| compound | symmetry | theory | remark | formation energy from the elements [eV per atom] |
|---|---|---|---|---|
| MoCo5 | P-62m | r²SCAN+rVV10 | doubtful | 0.15 |
| Hf2Co2Au | P4/mbm | HSE06 | doubtful: it includes the strain energy of another functional's geometry | -0.20 |